monoclinic Sb3AsTe3 (C2/m, monoclinic), neutral Li_i, 42-atom simulation cell
functional: DFT-r2SCAN
density of states within about 0.4 eV of the Fermi energy: 0.344 states/eV per atom

rhombohedral Au3InSnBi (R3, rhombohedral), neutral V_Au, 24 atoms per supercell, pure elements as reference
functional: DFT-r2SCAN
remark: doubtful: it includes the strain energy of another functional's geometry
formation energy E_f: 0.31 eV

Li4ZnCdGe2S8 (Amm2)
functional: BLYP+D3
electron effective mass: 0.30 m0

RuSn (Pm-3m), neutral Sn vacancy, 32-atom cell
functional: DFT-r2SCAN
mean outward NN displacement Δr around the defect: 0.075 Å
maximum host-atom displacement: 0.128 Å